| formula | space group | case | method | remark | result |
|---|---|---|---|---|---|
| uranium oxysulphide | P4/nmm, no. 129 | As incorporated on the S sublattice, 1 in 8 | DFT (r2SCAN) | doubtful | mean density of states in a window of roughly ±0.4 eV centred on EF 0.665 states/eV per atom; spin polarisation near the Fermi level 96.88 % |
| Pd13Al9 | P-3m1, no. 164 | Sn incorporated on the Al sublattice (site 1 of 3), 1 in 18 | hybrid DFT (HSE06) | - | mean density of states in a window of roughly ±0.4 eV centred on EF 0.235 states/eV per atom |
| gamma′-Cu3Al | - | Ni incorporated on the Cu sublattice (site 2 of 2), 1 in 24 | hybrid DFT (HSE06) | - | mean density of states in a window of roughly ±0.4 eV centred on EF 0.252 states/eV per atom |
| KNaZnCdBiSb | Cm, no. 8 | - | DFT-PBEsol | - | mean density of states in a window of roughly ±0.4 eV centred on EF 0.111 states/eV per atom; ΔE_mix vs. P3m1 KNaCd2BiSb and P3m1 KNaZn2BiSb 22.16 meV/atom |
| Zr4NbAu3 | P4/mmm | - | DFT-PBEsol | - | mean density of states in a window of roughly ±0.4 eV centred on EF 1.099 states/eV per atom |
| Lu4NiGa12 | Im-3m, no. 229 | Zr incorporated on the Lu sublattice, 1 in 8 | DFT-PBEsol | - | mean density of states in a window of roughly ±0.4 eV centred on EF 0.283 states/eV per atom |
| Ga3Al3N4P2 | P3m1, no. 156 | - | DFT (r2SCAN) | - | mean density of states in a window of roughly ±0.4 eV centred on EF 0.040 states/eV per atom |
| MgZnVO4 | Imma, no. 74 | - | DFT-PBEsol | - | mean density of states in a window of roughly ±0.4 eV centred on EF 0.334 states/eV per atom; spin polarisation near the Fermi level 98.67 %; highest spin magnetic moment among all atomic sites 0.960 μ_B |
| Ba2Sr8Mg | P4/mmm, no. 123 | - | r²SCAN+SOC | - | mean density of states in a window of roughly ±0.4 eV centred on EF 1.435 states/eV per atom |
| HfZr2MoN4 | P3m1, no. 156 | Nb incorporated on the Hf sublattice, 1 in 4 | GAM | - | mean density of states in a window of roughly ±0.4 eV centred on EF 0.500 states/eV per atom |
| Ga3Al2P3Sb2 | R3m, no. 160 | Ge incorporated on the Al sublattice (next to 4 P), 25% Ge | DFT (r2SCAN) | - | mean density of states in a window of roughly ±0.4 eV centred on EF 0.080 states/eV per atom |
| YbCu4Cd | F-43m, no. 216 | neutral Cd on the Yb site, 24-atom cell | rMS-RPBEl | doubtful | mean density of states in a window of roughly ±0.4 eV centred on EF 0.412 states/eV per atom |
| La2Rh4ZnGe3 | C222 | As substituting for Ge (4-fold site), 1 in 9 | DFT-PBEsol | - | mean density of states in a window of roughly ±0.4 eV centred on EF 0.580 states/eV per atom |
| CaY2Al9 | R-3m, no. 166 | Lu incorporated on the Y sublattice, 1 in 8 | HSE12 | - | mean density of states in a window of roughly ±0.4 eV centred on EF 0.339 states/eV per atom |
| ZrNiCuSi2 | I-4m2 | Y substituting for Zr, 1 in 5 | DFT (r2SCAN) | - | mean density of states in a window of roughly ±0.4 eV centred on EF 0.308 states/eV per atom |
| Cu7Ge | Fm-3m, no. 225 | - | OFR2 | doubtful | mean density of states in a window of roughly ±0.4 eV centred on EF 0.308 states/eV per atom |